We ran rev-vdW-DF2 on substitutional Ir replacing one Si atom at a depth of 2.7 Å beneath the Si-terminated hexagonal MoSi$_2$(10-11) surface and found that its signed vertical distance of Ir above the clean slab's top atoms is -2.54 Å, its off-site relaxation distance of iridium is 0.21 Å, its r(Ir–nearest Si) is 2.52 Å, its r(Ir–nearest Mo) is 2.58 Å, its AIM atomic charge q_Ir is -1.16 e and its largest host-lattice atomic displacement u$_{max}$ is 0.25 Å.